First-principles data

crystal & symmetry & method & remark & result \\
\hline
HfTeHBr & R3m & DD-RSH-CAM+SOC & - & computed lowest direct band-gap energy E$_{dir}$ 2.483 eV \\
Ba$_2$Ca$_2$Au$_4$As$_3$P & Cm & vdW-DF-C09 & doubtful: it includes the strain energy of another functional's geometry & ΔE$_f$ -0.92 eV per atom \\